Computed values

| formula | space group | system | theory | result |
|---|---|---|---|---|
| Sr2Pt3PdAl4 | P-4m2 | - | HSEsol | electronic density of states near the Fermi level (within about 0.4 eV) 0.395 states/eV per atom |
| cubic InZnY2 | #225 | (110) facet, 7.7 Å slab | PBEsol | workfunction 3.74 eV |
| MgZnS2 | Pna21 | Se substituting for S (site 2 of 2), 1 in 16 | PBEsol | ΔE_sub 0.41 eV |
| orthorhombic Ni4Pt3 | #71 | (010) facet, 5.4 Å slab | r2SCAN | average nearest-neighbour interatomic distance 2.522 Å; film thickness measured between the outermost atomic centers 3.523 Å; smallest interatomic separation 2.459 Å |